Within WC, the point defect Al_Zn in LaZn2 [Fd-3m] (6.25% Al) is found to have an average DOS within approximately ±0.4 eV of the Fermi level of 0.535 states/eV per atom.
Within PBE+D3(BJ), Al2NP [R-3m] is found to have an average DOS within approximately ±0.4 eV of the Fermi level of 0.187 states/eV per atom.
Within revPBE, IrO2 [Pa-3] (remark: doubtful) is found to have an average DOS within approximately ±0.4 eV of the Fermi level of 0.615 states/eV per atom.
Ni7PtCo2Fe2 [Pmm2] was studied in DFT (r2SCAN), where its average DOS within approximately ±0.4 eV of the Fermi level equals 0.751 states/eV per atom, its spin polarization near the Fermi level equals -59.69 % and its largest local spin magnetic moment μ_spin equals 3.110 Bohr magnetons.
Within DFT (PBEsol), cubic Laves phase CuBe2 is found to have an average DOS within approximately ±0.4 eV of the Fermi level of 0.163 states/eV per atom.
Within DFT (r2SCAN), the point defect Ga_Sn in ordered Sn0.25Si0.25Ge0.5 [R3m] (1 in 7) is found to have an average DOS within approximately ±0.4 eV of the Fermi level of 0.111 states/eV per atom.
RbNaTa4O12 [F-43m] was studied in DFT (r2SCAN), where its average DOS within approximately ±0.4 eV of the Fermi level equals 0.539 states/eV per atom.
A neutral Cd interstitial in CaCd3 [Pm-3m] (32-atom cell) was studied in DFT (PBE), where its average DOS within approximately ±0.4 eV of the Fermi level equals 0.491 states/eV per atom.
The point defect Mn_Cr in L21 Co2CrSi (1 in 8) was studied in DFT (r2SCAN), where its average DOS within approximately ±0.4 eV of the Fermi level equals 0.417 states/eV per atom, its spin polarization near the Fermi level equals 96.77 %, its M_tot per cell equals 33 Bohr magnetons and its largest local spin magnetic moment μ_spin equals 3.202 Bohr magnetons.
The point defect Ga_Si in β-tin Si (1 in 32) was studied in DFT (PBE), where its average DOS within approximately ±0.4 eV of the Fermi level equals 0.368 states/eV per atom.
Within DFT (PBEsol), a neutral N interstitial in Pt3PdSi4 [Pm] (32-atom cell) is found to have an average DOS within approximately ±0.4 eV of the Fermi level of 0.224 states/eV per atom.
NbSSe [P-6m2] was studied in DFT (LDA) (remark: doubtful), where its average DOS within approximately ±0.4 eV of the Fermi level equals 0.688 states/eV per atom.
Within DFT (PBE), the point defect S_N in Ti4C3N [R-3m] (1 in 4) is found to have an average DOS within approximately ±0.4 eV of the Fermi level of 0.230 states/eV per atom.
The neutral point defect Ge_Si (next to 4 C) in Ge2SiC [P3m1] (32-atom cell) was studied in DFT (PBE), where its average DOS within approximately ±0.4 eV of the Fermi level equals 0.189 states/eV per atom.
The point defect As_Se in a sheet of VSe2 (12.5% As) was studied in PW91, where its average DOS within approximately ±0.4 eV of the Fermi level equals 0.566 states/eV per atom, its spin polarization near the Fermi level equals 41.79 %, its M_tot per cell equals 3.478 Bohr magnetons and its largest local spin magnetic moment μ_spin equals 1.182 Bohr magnetons.
Within PW91, Mo3NbTaZrC6 [Pm] is found to have an average DOS within approximately ±0.4 eV of the Fermi level of 0.424 states/eV per atom.
WTa2CN2 [Pm] was studied in DFT (LDA), where its average DOS within approximately ±0.4 eV of the Fermi level equals 0.112 states/eV per atom.
Within TPSS, Fe substituting for Ni in NiSnSb2 [R3m] (1 in 7) is found to have an average DOS within approximately ±0.4 eV of the Fermi level of 0.569 states/eV per atom.
Within DFT (PBEsol), ordered W0.5Mo0.5 [Cmmm] (remark: doubtful) is found to have an average DOS within approximately ±0.4 eV of the Fermi level of 0.553 states/eV per atom.
Within DFT (LDA), ordered Sr0.5Ca0.5 [Pmma] is found to have an average DOS within approximately ±0.4 eV of the Fermi level of 1.181 states/eV per atom and an alloy formation energy referenced to the P63/mmc phases of strontium and calcium of 7.688 meV per atom.
Within RPBE+SOC, ordered Hf0.5Ti0.5W2 [F-43m] is found to have an average DOS within approximately ±0.4 eV of the Fermi level of 0.519 states/eV per atom.
Within WC, the point defect Sb_Se in PdSe2 [Pa-3] (12.5% Sb) is found to have an average DOS within approximately ±0.4 eV of the Fermi level of 0.543 states/eV per atom.
Within DFT (PBEsol), the point defect Pb_Pt in L12 Cu3Pt (25% Pb) is found to have an average DOS within approximately ±0.4 eV of the Fermi level of 0.279 states/eV per atom.
Within DFT (PBEsol), the point defect Sn_Ni in CuNiO4 [Imma] (1 in 4) (remark: doubtful) is found to have an average DOS within approximately ±0.4 eV of the Fermi level of 0.549 states/eV per atom.
The point defect Ta_Nb (site 1 of 2) in MoWNb2S8 [Pmm2] (1 in 8) was studied in GFN1-xTB (tight binding), where its average DOS within approximately ±0.4 eV of the Fermi level equals 0.636 states/eV per atom.
CsCl-type PdMg was studied in DFT (PBEsol), where its average DOS within approximately ±0.4 eV of the Fermi level equals 0.367 states/eV per atom.
A neutral Pd vacancy in FeCoPd [I4mm] (27-atom cell) was studied in DFT (PBE), where its average DOS within approximately ±0.4 eV of the Fermi level equals 0.956 states/eV per atom, its spin polarization near the Fermi level equals -65.24 %, its M_tot per cell equals 44.6 Bohr magnetons and its largest local spin magnetic moment μ_spin equals 2.930 Bohr magnetons.
Within rev-vdW-DF2, the point defect Bi_V in VHfTe4 [P2/m] (1 in 4) is found to have an average DOS within approximately ±0.4 eV of the Fermi level of 0.554 states/eV per atom, a spin polarization near the Fermi level of 48.60 %, a M_tot per cell of 3.218 Bohr magnetons and a largest local spin magnetic moment μ_spin of 1.420 Bohr magnetons.
The point defect Hf_Ta (6-fold site) in VTa2N3 [P-6] (8.33% Hf) was studied in DFT (r2SCAN), where its average DOS within approximately ±0.4 eV of the Fermi level equals 0.174 states/eV per atom.
The point defect Au_Cu in Cu2SrAs2 [I4/mmm] (1 in 10) was studied in DFT (LDA), where its average DOS within approximately ±0.4 eV of the Fermi level equals 0.346 states/eV per atom.
Fe4Li4S4Te3Se [P3m1] was studied in DFT (LDA), where its average DOS within approximately ±0.4 eV of the Fermi level equals 0.637 states/eV per atom and its excess enthalpy over a mechanical mixture of P3m1 LiFeSSe and P3m1 LiFeSTe equals -3.479 meV per atom.
YNb6Sn6 [P6/mmm] was studied in DFT (PBEsol), where its average DOS within approximately ±0.4 eV of the Fermi level equals 0.437 states/eV per atom.